Compound & System & Functional & Remark & Isotropic ²⁹Si hyperfine coupling a [MHz] & Axial ²⁹Si hyperfine coupling b (A∥ = a + 2b) [MHz] \\
\hline
diamond cubic Si & Ca interstitial, charge +1, spin 1/2, about C3v symmetry, nucleus: Si with 4 Si at 2.31 to 2.51 Å and 1 Ca at 2.55 Å, 2.55 Å from the atom with the most spin & PBEsol on HSE06 geometries & probably depends on the cell's size; the isotropic part lacks core polarization & -98.1 & -1.27 \\
4H-SiC & defect pair of the H interstitial and As replacing Si, 4H polytype, charge +1, spin 1/2, on the quasi-cubic site of Si, about Cs symmetry, nucleus: Si with 4 C at 1.87 to 1.88 Å and 1 H at 2.10 Å, 3.23 Å from the atom with the most spin, mean of 2 alike & DFT-HSE06 & this charge is never the stable one; the isotropic part lacks core polarization & -34.4 & -1.30 \\